tetragonal Sn2AgMgCa (No. 119)
functional: r²SCAN
spectral position of the reflectivity minimum: 450 nm
R_min at the reflectivity dip: 43 %